Computed values

## Au₆InSn (No. 65), shear strain of +1.5% between the [100] and [010] directions
r2SCAN-L results
electronic density of states near the Fermi level (within about 0.2 eV): 0.357 states/eV per atom

## Pb2CdSnTe4 (R3m), at 2 GPa
HSE06 results
mean atomic volume: 30.9 Å3/atom